Crystal  Symmetry  System  Method  Result
Cd4BeSe5  I-4  -  r2SCAN+rVV10, without spin-orbit coupling, at 300 K  DOS effective mass of electrons mde 0.13 m₀; hole density-of-states effective mass 1.96 m₀
Ti5MoN6  P3112  -  DFT (r2SCAN)  E_f -1.7 eV per atom
Lu2Pd2Sn (310) surface  P4/mbm  -  DFT (r2SCAN)  surface energy γ 1.3 J/m2
Y2ReAl3  P63/mmc  -  r2SCAN+rVV10  E_f -0.5 eV per atom
Na3GaS3  P21/c  -  DFT (r2SCAN)  bulk modulus B 28 GPa
Er3Zn7Ga4  C2/m  (51-2) surface  DFT (r2SCAN)  surface energy γ 1.2 J/m2
V20Si3C8P  P422  no spin  DFT (r2SCAN)  atomic volume 11 Å^3/atom
AuIn24As7Se48  P1  -  r2SCAN+rVV10  bulk modulus B 27 GPa